Calculated properties

According to r2SCAN+rVV10, the (001) surface of RbCuZrTe3 (P21/m) (remark: about 2.5 eV less on a face of like energy) has an electron affinity Eea calculated with a semilocal XC functional of 4.58 eV and a semi-local DFT ionization potential (IP) of 4.71 eV.
According to DFT-r2SCAN, a (100)-oriented zircon-type VYO4 surface has an electron affinity Eea calculated with a semilocal XC functional of 4.52 eV and a semi-local DFT ionization potential (IP) of 7.96 eV.
At the r2SCAN+rVV10 level, a (100)-oriented monoclinic Pb2TeO5 surface (C2/c) shows an electron affinity Eea calculated with a semilocal XC functional of 2.91 eV and a semi-local DFT ionization potential (IP) of 5.66 eV.
At the r2SCAN+rVV10 level, a (010)-oriented orthorhombic Cs2SiAs2 surface (Ibam) (remark: about 0.5 eV less on a face of like energy) shows an electron affinity Eea calculated with a semilocal XC functional of 0.81 eV and a semi-local DFT ionization potential (IP) of 2.18 eV.
At the DFT-r2SCAN level, a (110)-oriented monoclinic NbCuO3 surface (C2/m) (remark: about 0.7 eV less on a face of like energy) shows an electron affinity Eea calculated with a semilocal XC functional of 5.06 eV and a semi-local DFT ionization potential (IP) of 6.30 eV.
According to r2SCAN+rVV10, a (10-10)-oriented B4 MgSe surface has an electron affinity Eea calculated with a semilocal XC functional of 3.12 eV and a semi-local DFT ionization potential (IP) of 6.57 eV.
According to DFT-r2SCAN, a (110)-oriented monoclinic V2Cd2O7 surface (C2/m) has an electron affinity Eea calculated with a semilocal XC functional of 4.45 eV and a semi-local DFT ionization potential (IP) of 7.43 eV.
According to r2SCAN+rVV10, a (100)-oriented spinel Sc2MgTe4 surface (remark: about 0.4 eV less on a face of like energy) has an electron affinity Eea calculated with a semilocal XC functional of 4.90 eV and a semi-local DFT ionization potential (IP) of 5.65 eV.
According to r2SCAN+rVV10, the (010) surface of ZrGeTe4 (Cmc21) has an electron affinity Eea calculated with a semilocal XC functional of 4.32 eV and a semi-local DFT ionization potential (IP) of 4.71 eV.
According to r2SCAN+rVV10, the (110) surface of Sr2MgTeO6 (C2/m) (remark: about 2.3 eV more on a face of like energy) has an electron affinity Eea calculated with a semilocal XC functional of 1.02 eV and a semi-local DFT ionization potential (IP) of 4.65 eV.
According to r2SCAN+rVV10, a (121)-oriented orthorhombic CrHoO3 surface (remark: about 0.3 eV less on a face of like energy; 4f levels left out) has an electron affinity Eea calculated with a semilocal XC functional of 3.06 eV and a semi-local DFT ionization potential (IP) of 5.60 eV.
According to DFT-r2SCAN, a (11-1)-oriented monoclinic Al2Si2O7 surface (C2/c) has an electron affinity Eea calculated with a semilocal XC functional of 2.32 eV and a semi-local DFT ionization potential (IP) of 8.40 eV.
According to r2SCAN+rVV10, the (110) surface of stannite CuZn2GaSe4 (I-42m) has an electron affinity Eea calculated with a semilocal XC functional of 4.27 eV and a semi-local DFT ionization potential (IP) of 5.35 eV.
At the r2SCAN+rVV10 level, the (0001) surface of LiTbS2 (R-3m) (remark: 4f levels left out) shows an electron affinity Eea calculated with a semilocal XC functional of 2.65 eV and a semi-local DFT ionization potential (IP) of 4.80 eV.
According to r2SCAN+rVV10, the (310) surface of Bi2SiO5 (Cmc21) has an electron affinity Eea calculated with a semilocal XC functional of 3.55 eV and a semi-local DFT ionization potential (IP) of 6.83 eV.
According to DFT-r2SCAN, a (100)-oriented orthorhombic Nb2BaO6 surface (Pmma) (remark: about 1.2 eV more on a face of like energy; the crystal distorts in a learned potential) has an electron affinity Eea calculated with a semilocal XC functional of 3.31 eV and a semi-local DFT ionization potential (IP) of 5.69 eV.
According to r2SCAN+rVV10, a (11-20)-oriented 8H-ZnS surface has an electron affinity Eea calculated with a semilocal XC functional of 3.61 eV and a semi-local DFT ionization potential (IP) of 6.33 eV. Experimentally, ZnS (phase not stated) has an ionisation energy of 7.5 eV (photothreshold). Experimentally, ZnS (zincblende, F-43m) has an electron affinity of 3.9 eV.
According to r2SCAN+rVV10, a (0001)-oriented ilmenite-type BiNaO3 surface has an electron affinity Eea calculated with a semilocal XC functional of 4.35 eV and a semi-local DFT ionization potential (IP) of 6.08 eV.
According to r2SCAN+rVV10, a (100)-oriented tetragonal MgAg2GeO4 surface (I-4) has an electron affinity Eea calculated with a semilocal XC functional of 5.90 eV and a semi-local DFT ionization potential (IP) of 6.66 eV.
At the r2SCAN+rVV10 level, a (100)-oriented tetragonal Ti4SrRa3O12 surface (I4mm) (remark: from the mean of two faces 3.8 eV apart; a learned potential puts a cut that couldn't be used 0.20 J/m² lower; the crystal distorts in a learned potential) shows an electron affinity Eea calculated with a semilocal XC functional of 2.56 eV and a semi-local DFT ionization potential (IP) of 4.81 eV.
At the r2SCAN+rVV10 level, a (010)-oriented orthorhombic CdTbCsTe3 surface (Cmcm) (remark: 4f levels left out) shows an electron affinity Eea calculated with a semilocal XC functional of 1.18 eV and a semi-local DFT ionization potential (IP) of 2.85 eV.
At the r2SCAN+rVV10 level, a (100)-oriented orthorhombic YLaO3 surface (Pnma) shows an electron affinity Eea calculated with a semilocal XC functional of 0.83 eV and a semi-local DFT ionization potential (IP) of 5.81 eV.
At the r2SCAN+rVV10 level, a (10-12)-oriented trigonal Pb3TeSe2 surface (P-3m1) (remark: about 0.5 eV less on a face of like energy) shows an electron affinity Eea calculated with a semilocal XC functional of 3.87 eV and a semi-local DFT ionization potential (IP) of 4.61 eV.
According to DFT-r2SCAN, the (100) face of chernovite (YAsO4) has an electron affinity Eea calculated with a semilocal XC functional of 3.25 eV and a semi-local DFT ionization potential (IP) of 8.20 eV.